First-principles data

Calculations on Sr2Pd4BiSb (space group C2/c) with GGA-PBEsol yield a theoretical bandgap of 0.00 eV. Calculations on a (11-20)-oriented CoNi<sub>2</sub>Zn surface (space group R-3m) (3.8 Å thick film) with GGA-PBEsol yield a theoretical bandgap of 0.00 eV. With HISS, we obtain for a (100)-oriented B<sub>2</sub>NP surface (space group P-4m2) (13.0 Å thick film) a theoretical bandgap of 1.46 eV. With HISS, we obtain for a (101) film of W2Cr (about 12 Å thick ({310} on the underlying cubic axes), with Mo for the outermost W) a theoretical bandgap of 0.00 eV. With GGA-PBEsol, we obtain for Cd<sub>2</sub>Zn<sub>2</sub>Hg<sub>2</sub>S<sub>5</sub>Te (space group P1) a theoretical bandgap of 0.63 eV. With HSE, we obtain for a (100)-oriented KAuBr<sub>3</sub> surface (space group C2/m) (10.8 Å thick film) a theoretical bandgap of 1.22 eV. Calculations on the (010) surface of In2Ga3N3As2 (space group Cm) (7.2 Å film) with HSE yield a theoretical bandgap of 1.54 eV. Calculations on a (010)-oriented LaInPo<sub>2</sub> surface (space group Amm2) (8.9 Å thick film) with GGA-PBEsol yield a theoretical bandgap of 0.71 eV. With HSE, we obtain for a (11-20)-oriented Cd<sub>2</sub>Zn<sub>2</sub>S<sub>3</sub>Te surface (space group R3m) (10.1 Å thick film) a theoretical bandgap of 2.13 eV. With HSE, we obtain for a (001)-oriented RbSbO<sub>2</sub> surface (space group C2/c) (9.3 Å thick film) a theoretical bandgap of 3.33 eV. Calculations on CoPd<sub>2</sub> (space group C2/m) with HISS yield a theoretical bandgap of 0.00 eV. With HSE, we obtain for a (110)-oriented HgZnTe<sub>2</sub> surface (space group I-42d) (11.1 Å thick film) a theoretical bandgap of 1.69 eV. With HSE12+SOC, we obtain for a (11-20)-oriented Nb<sub>3</sub>VN<sub>4</sub> surface (space group P3m1) (6.2 Å thick film) a theoretical bandgap of 0.65 eV. Calculations on the (100) surface of SrCuMnGe2 (space group I-4m2) (8.4 Å film) with HISS yield a theoretical bandgap of 0.00 eV. Calculations on MnNi3 (space group R-3m) with HSE yield a theoretical bandgap of 0.00 eV. Experiment gives MnNi3 (ordered fcc, Pm-3m) a band gap of 0 eV (metallic, no gap). Calculations on BaPdLiZn (space group R3m) with r²SCAN yield a theoretical bandgap of 0.00 eV.